When monoclinic Ti<sub>2</sub>IrPtSi<sub>4</sub> (titanium iridium platinum silicide) (space group Pm, monoclinic) (+0.5% uniaxial deformation along [010]) is calculated with PBE, the cell parameter a is 4.670 Å, the cell length b is 3.869 Å, the lattice parameter c is 6.494 Å, the mass density is 8.429 g/cm³, the average nearest-neighbor distance is 2.409 Å and the shortest Ti–X distance (X in the first shell) is 2.383 Å.